[r²SCAN] rhombohedral LiH3N3C3O3Cl [No. 160], S at the Cl position (S_Cl), 1 out of 4: M_tot per cell = 1 μ_B, largest local magnetic moment (spin contribution) = 0.518 μ_B
[N12] tetragonal GaAl2BN4 [No. 82], Sn at the Ga position (Sn_Ga), 1 out of 5 (remark: doubtful: the moment doesn't fit the electron count, so bands are partly filled on this k-mesh): M_tot per cell = 0.559 μ_B, largest local magnetic moment (spin contribution) = 0.022 μ_B
[vdW-DF] triclinic BaCuP2O7 [No. 2], Lu at the Ba position (Lu_Ba), 1 out of 4 (remark: doubtful): M_tot per cell = 0.394 μ_B, largest local magnetic moment (spin contribution) = 0.556 μ_B
[EV93] D022 VPd3, Au at the Pd position (Au_Pd) (site 1 of 2), 1 out of 24 (remark: doubtful): M_tot per cell = 6.435 μ_B